According to r2SCAN-D4//ωB97X-D3(BJ), the gas-phase dissociation phenol → OPh + H (remark: not checked against measurements) has a bond cleavage energy at 0 K of 3.50 eV. At the PBE0-D3(BJ)//ωB97X-D3(BJ) level, the gas-phase bond fission of MoHCl yielding MoH + Cl (remark: not checked against measurements) shows a bond cleavage energy at 0 K of 3.85 eV. At the PBE0-D3(BJ)//ωB97X-D3(BJ) level, the gas-phase dissociation C2H4 → C2H3 + H (parent molecule: ethylene) (remark: not checked against measurements) shows a bond cleavage energy at 0 K of 4.55 eV. At the PBE0-D3(BJ)//ωB97X-D3(BJ) level, the gas-phase dissociation SiI(NMe2)2 → Si(NMe2)2 + I (remark: not checked against measurements) shows a bond cleavage energy at 0 K of 1.72 eV.